First-principles data

At the r2SCAN+rVV10 + spin-orbit coupling level, Si-site vacancy in a freestanding two-dimensional MoSi2N4 monolayer (remark: such values missed their lab check) shows a transition level above valence band (0/-1) of 0.17 eV, a transition level below conduction band (0/-1) of 1.73 eV and a transition level relative to the vacuum level (0/-1) of -5.30 eV. At the r2SCAN level, the nitrogen-on-oxygen substitutional defect in amorphous indium-gallium-zinc oxide (In:Ga:Zn molar ratio of 4:2:3) (at an O site originally bonded to Ga at 1.88 Å, Zn at 2.05 Å, Zn at 2.06 Å, In at 2.41 Å) (remark: a learned potential made the glass; not checked against measurements, and a related check on crystals missed; one site in one model) shows a transition level above valence band (+1/-1) of 0.26 eV. At the HSE06 level, a barium dopant on a gallium site (BaGa) in gallium nitride (GaN) (remark: the host's gap may be too narrow; not checked against measurements) shows a transition level above valence band (+1/0) of 0.48 eV, a transition level below conduction band (+1/0) of 2.73 eV, a transition level above valence band (0/-1) of 1.02 eV and a transition level below conduction band (0/-1) of 2.20 eV. According to HSE06, CH3 on N's site in free-standing monolayer h-BN (remark: the carrier is lower when delocalised; one charge is never the lowest in HSE06 (negative U); such values missed their lab check) has a transition level above valence band (+2/+1) of -0.67 eV, a transition level relative to the vacuum level (+2/+1) of -7.23 eV, a transition level above valence band (-1/-2) of 5.17 eV and a transition level relative to the vacuum level (-1/-2) of -1.40 eV. At the DD-RSH-CAM level, a platinum dopant on a tantalum site (PtTa) in B-tantala [C2/c] (remark: spin-orbit coupling matters here, and is left out; less sure for a partly filled d or f shell) shows a transition level above valence band (0/-1) of 2.25 eV, a transition level below conduction band (0/-1) of 3.40 eV, a transition level above valence band (-1/-2) of 4.04 eV, a transition level below conduction band (-1/-2) of 1.62 eV, a transition level above valence band (-2/-3) of 4.33 eV and a transition level below conduction band (-2/-3) of 1.32 eV. At the DD-RSH-CAM level, a fluorine dopant on an oxygen site (FO) in ordered Hf0.5Zr0.5O2 [P-1] (an ordered alloy, on the 2i site with 1 Hf + 2 Zr + 1 O neighbours at a mean 2.20 Å) (remark: this method missed its lab check) shows a transition level above valence band (+1/0) of 5.95 eV and a transition level below conduction band (+1/0) of 0.57 eV. According to HSE06, an iridium dopant on a hafnium site (IrHf) in monoclinic hafnia (net spin 1 μB at charge 0 and 0 μB at charge -1) has a transition level above valence band (0/-1) of 2.61 eV and a transition level below conduction band (0/-1) of 3.11 eV. At the HSE06 level, a defect pair of an oxygen vacancy and a fluorine dopant on an oxygen site (VO–FO) in monoclinic zirconium dioxide (in its lowest form at each charge) (remark: not checked against measurements) shows a transition level above valence band (0/-1) of 5.09 eV, a pressure coefficient of the transition level's height above the valence band (0/-1) of 6 meV/GPa and a pressure coefficient of the transition level's depth below the conduction band (0/-1) of -9 meV/GPa. At the r2SCAN level, a vacancy of As next to a vacancy of Ga in zinc-blende GaAs [F-43m] (in its lowest form at each charge) (remark: one charge would lose its carrier to a band) shows a transition level above valence band (+1/0) of -0.03 eV, a pressure coefficient of the transition level's height above the valence band (+1/0) of -15 meV/GPa and a pressure coefficient of the transition level's depth below the conduction band (+1/0) of 126 meV/GPa. According to HSE06, an iridium dopant on a silicon site (IrSi) in α-quartz silica (remark: spin-orbit coupling matters here, and is left out; less sure for a partly filled d or f shell; the host's gap may be too narrow) has a transition level above valence band (-2/-3) of 7.16 eV, a transition level below conduction band (-2/-3) of 0.66 eV, a transition level above valence band (-3/-4) of 7.44 eV and a transition level below conduction band (-3/-4) of 0.39 eV. According to HSE06, Pd on Si's site in 4H-SiC [P63mc] (on the hexagonal site of Si, net spin 0 μB at charge +2 and 1 μB at charge +1) has a transition level above valence band (+2/+1) of 0.35 eV and a transition level below conduction band (+2/+1) of 2.79 eV. At the G0W0@r2SCAN + r2SCAN relaxation energies level, interstitial Pt in bixbyite In2O3 [Ia-3] (remark: a lower state may be missing; spin-orbit coupling matters here, and is left out; less sure for a partly filled d or f shell; an unsure finite-size correction; a charge may not be stable; the host's gap may be too narrow; not converged with the cell's size; not checked against measurements) shows a transition level above valence band (+3/+2) of 1.23 eV.